Ni₅GeAl (space group #123) was studied in r2SCAN+rVV10, where its density of states within about 0.2 eV of the Fermi level equals 0.925 states/eV per atom.
ZnLaPt (space group P4/nmm) was studied in r2SCAN+SOC, where its density of states within about 0.2 eV of the Fermi level equals 0.631 states/eV per atom.
ZrPtGe (space group #187) was studied in PBEsol, where its density of states within about 0.2 eV of the Fermi level equals 0.386 states/eV per atom, its mean Fermi velocity equals 5.346 10⁵ m/s and its energy relative to the F-43m structure equals 38.97 meV/atom.
ZrAgAl (space group #187) (under uniaxial strain of -0.75% in the [0001] direction) was studied in SOGGA, where its density of states within about 0.2 eV of the Fermi level equals 0.719 states/eV per atom, its mean Fermi velocity equals 3.527 10⁵ m/s, its energy relative to the unstrained cell equals 0.383 meV/atom and its uniaxial stress, positive in tension equals -0.493 GPa.
Pb₂BiNbO₆ (space group #123) was studied in HSE06, where its density of states within about 0.2 eV of the Fermi level equals 0.124 states/eV per atom.
Within PBEsol, Pd₇In (space group #139) is found to have a density of states within about 0.2 eV of the Fermi level of 1.266 states/eV per atom.
Within r2SCAN, PbGe (space group Imm2) (on the lattice of SnGe) is found to have a density of states within about 0.2 eV of the Fermi level of 0.096 states/eV per atom.
Within BEEF-vdW, Ti₂PdNiZn₂In₂ (space group #115) is found to have a density of states within about 0.2 eV of the Fermi level of 0.572 states/eV per atom.